First-principles data

DFT-r2SCAN predicts that TiPd4Zn2Sn (space group P4/mmm) has a volume-normalised absorption cross-section of a small spherical particle in water over 400–700 nm of 16 μm²/μm³ and a volume-normalised absorption cross-section of a small spherical particle in water over 700–1350 nm of 5.8 μm²/μm³. r2SCAN+rVV10 gives BaPdPtBi2 (space group P21/m) a volume-normalised absorption cross-section of a small spherical particle in water over 400–700 nm of 22 μm²/μm³ and a volume-normalised absorption cross-section of a small spherical particle in water over 700–1350 nm of 7.4 μm²/μm³. DFT-r2SCAN gives InTa3S6 (space group P63/mcm) a volume-normalised absorption cross-section of a small spherical particle in water over 400–700 nm of 4.8 μm²/μm³ and a volume-normalised absorption cross-section of a small spherical particle in water over 700–1350 nm of 6.8 μm²/μm³. DFT-r2SCAN gives Sr2Cu6Sb5 (space group I4/mmm) a volume-normalised absorption cross-section of a small spherical particle in water over 400–700 nm of 13 μm²/μm³ and a volume-normalised absorption cross-section of a small spherical particle in water over 700–1350 nm of 5.3 μm²/μm³. DFT-r2SCAN predicts that Sc6Si2BiSe3 (space group C2/m) has a volume-normalised absorption cross-section of a small spherical particle in water over 400–700 nm of 16 μm²/μm³ and a volume-normalised absorption cross-section of a small spherical particle in water over 700–1350 nm of 5.2 μm²/μm³. DFT-r2SCAN predicts that Cu4Ag3 (space group C2/m) has a volume-normalised absorption cross-section of a small spherical particle in water over 400–700 nm of 30 μm²/μm³ and a volume-normalised absorption cross-section of a small spherical particle in water over 700–1350 nm of 0.96 μm²/μm³. DFT-r2SCAN predicts that MgHfPt6 (space group P4/mmm) has a volume-normalised absorption cross-section of a small spherical particle in water over 400–700 nm of 8.3 μm²/μm³ and a volume-normalised absorption cross-section of a small spherical particle in water over 700–1350 nm of 4.4 μm²/μm³. DFT-r2SCAN gives Pt6CuGa (space group P4/mmm) a volume-normalised absorption cross-section of a small spherical particle in water over 400–700 nm of 14 μm²/μm³ and a volume-normalised absorption cross-section of a small spherical particle in water over 700–1350 nm of 3.9 μm²/μm³.